Computed values

trigonal Rh-Ag-Cu-Al compound RhAgCuAl5 (P3m1, No. 156) by OFR2 => heat of formation -0.30 eV/atom
C18H14N2S4 (P21/c) by r²SCAN+D3(BJ) => CBM effective mass 2.97 m_0